Calculated properties

1. thermal ALD of Rh on Rh(111) using Rh(acac)(CO)$_2$ and CH$_3$CH$_2$OH, doses: 10 Pa for 2 s then 100 Pa for 10 s, with 5 s purges, acac: acetylacetonate: a mean-field microkinetic model on optB88-vdW//rev-vdW-DF2 (worse than guessing on published processes) (remark: this model missed its lab check; the model has no sink for the precursor's carbon, so any that stays limits growth; saturation is unsure, as dense layers rebuild the surface; no growth of Rh, with solid C favoured; that may be false, as this functional puts deposition too far uphill; not yet steady) net GPC (Rh, 100 °C) 0.012 atoms/nm²
2. thermal atomic layer deposition of RhSi on Si-terminated MnP-type RhSi(011) (b < a < c) using Rh(acac)3 followed by SiH$_3$Cl, doses: 10 Pa for 2 s then 100 Pa for 10 s, with 5 s purges, acac: acetylacetonate: a mean-field microkinetic model on RPBE//rev-vdW-DF2 (worse than guessing on published processes) (remark: this model missed its lab check; growth from the precursor alone may be false; the model has no sink for the precursor's carbon, so any that stays limits growth; some by-products' volatility is assumed; no growth of RhSi; that may be false, as this functional puts deposition too far uphill) net GPC (Rh, 400 °C) 0.00 atoms/nm², net GPC (Si, 400 °C) 0.00 atoms/nm²